Compound  System  Method  Remark  Bader charge of the Ti atom [e]  Total Bader charge of the ligands [e]  Outward displacement of the Ti atom [Å]  Length of the Ti atom's shortest bond to the surface [Å]  Number of the Ti atom's remaining bonds to the surface
bare (110) surface of rutile TiO$_{2}$  top Ti atom (originally bonded to 5 O) carrying 1 hfac (the surface has 1 H on its O atoms), 1.15 nm² cell  r2SCAN+rVV10  sensitive to the slab's thickness  2.38  -0.69  0.15  1.93  5